At the DFT-r2SCAN level, CSi7 (Pmm2) shows a volume per atom of 17 Å3/atom.

According to vdW-DF2, SrCaHf2N4 (P4mm) (remark: without LO-TO splitting) has an ω_max(Γ) of 715 cm⁻¹.

According to DFT-r2SCAN, Co4ZrTaSi4 (Cmmm) has a volume per atom of 13 Å3/atom.

At the r2SCAN+SOC level, LiZn2GaAl (I-4m2) shows a volume per atom of 17 Å3/atom.